Calculated properties

formula	symmetry	system	method	near-Fermi-level density of states (DOS, window half-width ≈ 0.4 eV) [states/eV per atom]
Sc₃FeSi₃	C2/m	Ni at the Fe position, substituted fraction x = 1/6	r²SCAN	0.570
B2 NiAl	-	Ru at the Ni position, substituted fraction x = 1/16	PBEsol+SOC	0.448
MgPt₆Sn	P4/mmm	-	LDA	0.620
Ni₅SnGe	P4/mmm	As at the Ge position, substituted fraction x = 1/4	HSE06	0.207
SnTa₂Te₆	P1̄	-	TM	0.509
Cu₂ZrTe₃	C2/m	-	LDA	0.124
TaRh	P4/nmm	neutral O in an interstitial position, 32-atom simulation cell	HSE03	0.646
Pt₃B	P222₁	-	v2-sregTM	0.461
Mo₅Ge₃	C2/c	Bi at the Ge position (next to 10 Mo), substituted fraction x = 1/12	r²SCAN	0.686
Ca₂PdNi₃As₄	P4̄m2	neutral Pd-on-Ca antisite, 30-atom simulation cell	r²SCAN	0.555
Ba₈Pt₃S	R3̄m	-	r²SCAN	0.715
Ca₃La₃Sn₄	Amm2	-	AM05	0.649